| crystal | space group | case | functional | result |
|---|---|---|---|---|
| nickel dioxide | - | two-dimensional structure, bilayer, 0° twist, O over deeper-lying O | HSE06+D3 | computed lowest direct bandgap 3.007 eV; binding energy per unit area between the two layers 0.249 J/m² |
| ordered BaMg2Zn0.5Cd0.5Au | P4mm | superlattice with 1/1 periodicity | DFT (PBEsol) | atomic volume 25.5 Å^3/atom |